Simulation summary

HISS gives Cl_i point defect near the interface of a-SiO2 on a-InGaZnO4 (0.1 Å into the amorphous InGaZnO4 from interface 2, bonded to 1 O at charge +1, bonded to 1 In + 1 Si at charge -1) (remark: one site in one model; the same calculation in HSE06 missed its lab check) a (+1/-1) charge transition level above the VBM of amorphous InGaZnO4 of 1.91 eV.